Calculated properties

We ran HSE06 on ZnAlGaSe3Te (P1) (remark: doubtful: it includes the strain energy of another functional's geometry) and found that its alloy formation enthalpy from the P1 parent compounds ZnAl2Se3Te and ZnGa2Se3Te is 0.935 meV atom⁻¹.